tetragonal CdPbSeTe [P4/nmm, tetragonal], at 2 GPa by DFT-r2SCAN => optical transition energy (median) 2.606 eV
rhombohedral Ba2BiSbO6 [R-3, rhombohedral], -0.5% biaxial strain in the (0001) plane by DFT-PBEsol => optical transition energy (median) 6.725 eV, energy relative to the unstrained structure 0.623 meV per atom, avg. in-plane stress (+ = tension) -1.107 GPa
monoclinic zinc vanadium oxide (ZnV2O6) [C2, monoclinic] by SOGGA => optical transition energy (median) 5.419 eV
B3 MgSe, -3% biaxial strain in the (001) plane by DFT-PBEsol => optical transition energy (median) 5.965 eV, energy relative to the unstrained structure 6.875 meV per atom, avg. in-plane stress (+ = tension) -1.404 GPa
tetragonal potassium tin bromide (K2SnBr6) [I4/m, tetragonal] by DFT-r2SCAN => optical transition energy (median) 8.103 eV
tetragonal calcium bismuth oxide (Ca5Bi2O2) [P4/mmm, tetragonal] by G0W0+BSE => optical transition energy (median) 4.431 eV
monoclinic silver indium telluride (AgInTe2) [P21, monoclinic] by evGW0@r2SCAN => optical transition energy (median) 3.621 eV
BaCaO2 [P4/nmm] by DFT-PBEsol => optical transition energy (median) 7.070 eV
trigonal SrHfSb2O8 [P-3, trigonal], on the lattice of SrHfP2O8 by DFT-PBEsol => optical transition energy (median) 7.655 eV
orthorhombic ordered Mg0.5Cd0.5Se [Amm2, orthorhombic], +1% biaxial strain in the (100) plane by DFT-PBEsol => optical transition energy (median) 5.263 eV, energy relative to the unstrained structure 0.436 meV per atom, avg. in-plane stress (+ = tension) 0.347 GPa
4H-SnS2 [P63mc, hexagonal], +2% uniaxial strain along [11-20], other dimensions held by DFT-r2SCAN => optical transition energy (median) 5.892 eV
beta-MoSi2 [P6222, hexagonal] by Hartree-Fock => optical transition energy (median) 9.837 eV
orthorhombic ordered Sc0.625Ga0.375N [C222, orthorhombic] by mBJ => optical transition energy (median) 6.277 eV
monoclinic tin lead oxide (Sn3PbO8) [Pm, monoclinic], +2% biaxial strain in the (001) plane, other dimensions held by DFT (LDA) => optical transition energy (median) 5.204 eV
B4BiAsSb2 [Amm2], -0.8% biaxial strain in the (001) plane by DFT-PBEsol => optical transition energy (median) 4.572 eV, energy relative to the unstrained structure 1.654 meV per atom, avg. in-plane stress (+ = tension) -1.783 GPa
Rb2KCu3Sb2 [R-3m] by DFT-r2SCAN => optical transition energy (median) 3.407 eV
monoclinic Zr2SOH2Br2 [Pm, monoclinic], +1.2% shear strain between [100] and [010] by r2SCAN+D3(BJ) => optical transition energy (median) 6.006 eV, energy relative to the unstrained structure 0.557 meV per atom, stress in shear 0.853 GPa
tetragonal BeCu2GeS4 [I-4, tetragonal], -1.5% biaxial strain in the (001) plane by LAK => optical transition energy (median) 6.111 eV
monoclinic ordered In0.5Al0.5Cl3 [C2, monoclinic], +0.5% uniaxial strain along [100] by rev-vdW-DF2 => optical transition energy (median) 8.889 eV, energy relative to the unstrained structure 0.020 meV per atom, longitudinal stress in uniaxial tension (+) or compression (−) 0.219 GPa
monoclinic scandium aluminum niobium oxide (Sc2AlNbO7) [C2/m, monoclinic], C2/m order with 0% unlike pairs by DFT-HSE06 => optical transition energy (median) 9.625 eV
triclinic ordered CsAl0.5Ga0.5C2O6 [P-1, triclinic], +2% uniaxial strain along [100], other dimensions held by mBJ => optical transition energy (median) 15.43 eV
triclinic InSeO3F [P-1, triclinic] by DFT-PBEsol => optical transition energy (median) 8.157 eV, m_h* (harmonic average over directions) 2.648 m0
tetragonal hafnium zirconium tin oxide (Hf2ZrSnO8) [P-42m, tetragonal] by DFT-PBEsol => optical transition energy (median) 8.376 eV
cubic GeF4 [I-43m, cubic], at 2 GPa by r2SCAN+D3(BJ) => optical transition energy (median) 14.28 eV